First-principles data

## Au (space group #225), -2.4% strain applied along the [110] axis
PET-OMat-S (machine-learned potential) results
energy difference ΔE with respect to the unstrained lattice: -0.065 meV/atom
stress along the uniaxial loading direction (positive for tension): -1.208 GPa

## Mg2GeO4 (space group I-42d), +1.5% biaxial strain in the (001) plane
PBEsol results
energy difference ΔE with respect to the unstrained lattice: 1.979 meV/atom
mean in-plane normal stress in the tension-positive convention: 1.824 GPa

## LiNbO3-type ZnGeO3, (11-20)-plane biaxial strain: -2.4%, cell clamped out of plane
PET-OMat-S (machine-learned potential) results
energy difference ΔE with respect to the unstrained lattice: 15.78 meV/atom
mean in-plane normal stress in the tension-positive convention: -11.40 GPa

## Sr2Pd3CuBi4 (space group #115), -1.6% strain applied along the [100] axis
MACE-MPA-0 (machine-learned potential) results
energy difference ΔE with respect to the unstrained lattice: 0.924 meV/atom
stress along the uniaxial loading direction (positive for tension): -0.705 GPa